adsorbate-free Cu(111), reaction BCl3 → BCl2* + Cl* (dissociative adsorption), 0.88 nm² supercell
functional: r²SCAN+rVV10
ZPE correction to the activation barrier, relative to the adsorbed state: -0.02 eV
zero-point vibrational contribution to the energy of the activated complex, relative to the separated reactants: -0.04 eV
ΔZPE_ads before reaction: -0.02 eV
ZPE correction to the reaction energy, separated reactants → product: -0.04 eV